First-principles data

| Crystal | Symmetry | Case | Method | Remark | Result |
|---|---|---|---|---|---|
| Mg₂O₄Si | Cmc2₁, No. 36 | Bi_{Mg} defect (4-fold site), 1 in every 20 substituted | GGA-PBEsol | - | net spin moment of the cell 1 μB; largest spin moment on one atom 0.096 μB |
| wurtzite SeZn | P6₃mc, No. 186 | Ta_{Zn} defect, 1 in every 24 substituted | r²SCAN+D3(BJ)-ATM | doubtful: the moment doesn't fit the electron count, so bands are partly filled on this k-mesh | net spin moment of the cell 2.75 μB; largest spin moment on one atom 1.465 μB |
| GaMg₂N₄P | Pmn2₁, No. 31 | Ge_{Ga} defect, 1 in every 4 substituted | GGA-PBEsol | - | net spin moment of the cell 0.926 μB; largest spin moment on one atom 0.136 μB |
| BeP₂ | C2/c, No. 15 | Al_{P} defect (site 1 of 5), 1 in every 16 substituted | AM05 | - | net spin moment of the cell 0.073 μB; largest spin moment on one atom 0.007 μB |
| Li2O | Fm-3m | Ru substituting for Li, 1 in 32 | r2SCAN meta-GGA | - | net spin moment of the cell 3 μB |
| BrPoSb | P3m1, No. 156 | Sc_{Po} defect, 1 in every 9 substituted | optB88-vdW | - | net spin moment of the cell 0.997 μB; largest spin moment on one atom 0.093 μB |
| CoNbTe₂ | P3m1, No. 156 | V_{Co}⁰ defect, supercell of 36 atoms | r2SCAN meta-GGA | - | net spin moment of the cell 0.998 μB; largest spin moment on one atom 0.125 μB |
| Hf3N2O3 | Cmc21 | C substituting for N (3-fold site), 1 in 8 | r2SCAN meta-GGA | - | net spin moment of the cell 1 μB; largest spin moment on one atom 0.488 μB |